DFT results

Formula, Symmetry, Case, Functional, Remark, Result
HfPtSe4, P2/m, "biaxial ε_∥ = +0.5%, (100) plane", rVV10, -, volume per atom 24.2 A^3/atom
CuZnBiS4, I-4, at 0.5 GPa, GGA-PBE, doubtful, electronic density of states near the Fermi level (within about 0.2 eV) 0.438 states/eV per atom
PbGe5C2, P3m1, under an applied pressure of 1.5 GPa, revPBE, -, electronic density of states near the Fermi level (within about 0.4 eV) 0.184 states/eV per atom
PtPd2, Cmmm, -, GGA-PBE, -, volume per atom 15.4 A^3/atom
Ba3Si2, P4_32_12, -, HSE06 hybrid DFT, -, calculated band-gap energy 0.86 eV
Pb2Sb2Te5, Cm, -, r2SCAN+rVV10, doubtful: it includes the strain energy of another functional's geometry, enthalpy of formation -0.22 eV per atom
SnGe, R3m, "biaxial ε_∥ = +1%, (0001) plane", GGA-PBEsol, -, strain along the (0001) plane normal -0.577 %
MgAg2Al, Fm-3m, -, DFT-LDA, -, electronic density of states near the Fermi level (within about 0.2 eV) 0.200 states/eV per atom; mean Fermi velocity ⟨v_F⟩ 13.53 10⁵ m/s
Sb2OS2, P4/nmm, -, PBE+D4, -, enthalpy of formation -0.63 eV per atom
Li5PS4Cl2, Amm2, "+1.5% strain along the [010] axis, no transverse cell relaxation", r2SCAN meta-GGA, doubtful, m_h* (harmonic average over directions) 1.605 m_0
La4YLuO9, Cm, "biaxial ε_∥ = -0.5%, (100) plane", GGA-PBEsol, -, volume per atom 14.9 A^3/atom
NbMo2, I4/mmm, -, GGA-PBE, -, volume per atom 16.5 A^3/atom